We ran r2SCAN on dissolved Os in molybdenum monophosphide [#187] (rich limits from the elemental reference phases or the onset of spontaneous vacancy formation, neglecting secondary compound phases) (remark: not checked against measurements) and found that its equilibrium activation energy of diffusion as an interstitial, from its most stable site (Mo-rich) is 6.54 eV and its equilibrium activation energy of diffusion as an interstitial, from its most stable site (P-rich) is 7.95 eV. When dissolved Fe in ZrN [Fm-3m] (rich limits set by the pure elements or spontaneous vacancies, ignoring other compounds) is calculated with PBEsol on r2SCAN geometries (remark: not checked against measurements), the equilibrium activation energy of diffusion as an interstitial, from its most stable site (Zr-rich) is 3.74 eV and the equilibrium activation energy of diffusion as an interstitial, from its most stable site (N-rich) is 5.80 eV. We ran PBEsol on r2SCAN geometries on dissolved Cr in titanium monosilicide [#62] (rich limits from the elemental reference phases or the onset of spontaneous vacancy formation, neglecting secondary compound phases) (remark: not checked against measurements) and found that its equilibrium activation energy of diffusion as an interstitial, from its most stable site (Ti-rich) is 3.80 eV and its equilibrium activation energy of diffusion as an interstitial, from its most stable site (Si-rich) is 4.56 eV. We ran r2SCAN on dissolved Au in dipalladium silicide [#189] (rich limits from the elemental reference phases or the onset of spontaneous vacancy formation, neglecting secondary compound phases) (remark: not checked against measurements; this route is in doubt) and found that its equilibrium activation energy of diffusion as an interstitial, from its most stable site (Pd-rich) is 4.33 eV and its equilibrium activation energy of diffusion as an interstitial, from its most stable site (Si-rich) is 4.13 eV. When dissolved Pd in dititanium nitride [#136] (rich limits from the elemental reference phases or the onset of spontaneous vacancy formation, neglecting secondary compound phases) is calculated with PBEsol on r2SCAN geometries (remark: not checked against measurements), the equilibrium activation energy of diffusion as an interstitial, from its most stable site (Ti-rich) is 1.51 eV and the equilibrium activation energy of diffusion as an interstitial, from its most stable site (N-rich) is 3.72 eV. We ran RPBE on r2SCAN geometries on dissolved Os in Ta2C [P-3m1] (rich limits set by the pure elements or spontaneous vacancies, ignoring other compounds) (remark: not checked against measurements; a lower, disordered structure isn't counted; this route is in doubt) and found that its equilibrium activation energy of diffusion as an interstitial, from its most stable site (Ta-rich) is 7.63 eV and its equilibrium activation energy of diffusion as an interstitial, from its most stable site (C-rich) is 8.62 eV. We ran PBEsol on r2SCAN geometries on dissolved Li in zirconium [#194] (remark: the same calculation in r2SCAN missed its lab check) and found that its equilibrium activation energy of diffusion as an interstitial, from its most stable site is 1.81 eV. When dissolved Ge in titanium(IV) carbide [#225] (rich limits from the elemental reference phases or the onset of spontaneous vacancy formation, neglecting secondary compound phases) is calculated with r2SCAN (remark: not checked against measurements), the equilibrium activation energy of diffusion as an interstitial, from its most stable site (Ti-rich) is 7.01 eV and the equilibrium activation energy of diffusion as an interstitial, from its most stable site (C-rich) is 6.21 eV. When dissolved Os in ruthenium monosilicide [#221] (rich limits from the elemental reference phases or the onset of spontaneous vacancy formation, neglecting secondary compound phases) is calculated with optB86b-vdW on r2SCAN geometries (remark: not checked against measurements), the equilibrium activation energy of diffusion as an interstitial, from its most stable site (Ru-rich) is 8.23 eV and the equilibrium activation energy of diffusion as an interstitial, from its most stable site (Si-rich) is 8.83 eV. We ran PBEsol on r2SCAN geometries on dissolved Mg in vanadium(III) nitride [#187] (rich limits from the elemental reference phases or the onset of spontaneous vacancy formation, neglecting secondary compound phases) (remark: not checked against measurements; a structure wasn't relaxed in its final electronic state) and found that its equilibrium activation energy of diffusion as an interstitial, from its most stable site (V-rich) is 8.64 eV and its equilibrium activation energy of diffusion as an interstitial, from its most stable site (N-rich) is 11.39 eV.